{"compound": "L12 Ag3Mg", "space_group": "Pm-3m", "system": "+1.5% biaxial strain parallel to (001), zero out-of-plane strain", "method": "LDA", "density of states within about 0.2 eV of the Fermi level [states/eV per atom]": 0.290, "mean Fermi velocity [10⁵ m/s]": 12.47}
{"compound": "CoNiGe2", "space_group": "Pmc21", "system": "-2% biaxial strain in the (100) plane", "method": "r²SCAN", "remark": "doubtful", "density of states within about 0.2 eV of the Fermi level [states/eV per atom]": 0.241}
{"compound": "tetragonal Co3FeNi3Pd", "space_group": "P4mm", "method": "GGA-PBE", "density of states within about 0.2 eV of the Fermi level [states/eV per atom]": 1.151, "spin polarisation near the Fermi level [%]": -70.94, "largest spin moment on one atom [μB]": 2.710}
{"compound": "hcp Pt", "space_group": "P63/mmc", "method": "GGA-PBE", "density of states within about 0.2 eV of the Fermi level [states/eV per atom]": 2.015, "mean Fermi velocity [10⁵ m/s]": 3.524}